## a single Ta adatom on Os(0001)
r2SCAN+rVV10 results
nearest-neighbor Os distance at the lowest-energy site: 2.45 Å
adsorption height at the most stable site, measured from the clean surface's topmost atom: 1.87 Å
Bader charge at the most stable site: 0.97 e
size of the adatom's Hirshfeld spin moment at its lowest-energy binding site: 0.00 Bohr magnetons
energy cost of moving from the fcc to the hcp hollow: -0.436 eV

## bond scission in Ni(PF<sub>3</sub>)<sub>2</sub>* to give Ni(PF<sub>3</sub>)* and PF<sub>3</sub>* on NiSi(010) with a mixed Ni–Si termination (axis convention b < a < c)
optB88-vdW//rev-vdW-DF2 results
remark: the same calculation in rev-vdW-DF2 missed its lab check
reaction barrier measured from the adsorbed reactant: 0.58 eV